orthorhombic NaBF<sub>4</sub>, (001)-oriented surface, slab thickness = 6.9 Å; DFT-r2SCAN; theoretical energy gap: 8.8 eV